DFT results

[Hf(C10H14N2O8)(H2O)2]²⁺ dissolved in water, square antiprismatic, singlet, ligand bound by 2 amine N and 4 carboxyl O, protonated at carboxyl O ×2; ligand, in any protonation state: ethylenediaminetetraacetate; B3LYP-D4/C-PCM with no outer waters; min. Hf–O bond length (ligand carboxyl O): 2.077 Å; longest Hf–O coordination bond length to a carboxyl donor atom: 2.246 Å; minimum Hf–N_amine distance: 2.461 Å; longest Hf–N bond to the ligand's amino group: 2.494 Å; shortest hafnium–water bond length: 2.250 Å; largest Hf–O_w bond distance: 2.274 Å
aqueous [Hf(C3H2O4)(OH)(H2O)5]⁺, square antiprismatic, singlet, ligand bound by 2 carboxyl O; ligand, in any protonation state: malonate; B3LYP-D4/C-PCM with no outer waters; min. Hf–O bond length (ligand carboxyl O): 2.155 Å; longest Hf–O coordination bond length to a carboxyl donor atom: 2.160 Å; length of the Hf–O(H) bond: 2.025 Å; shortest hafnium–water bond length: 2.255 Å; largest Hf–O_w bond distance: 2.336 Å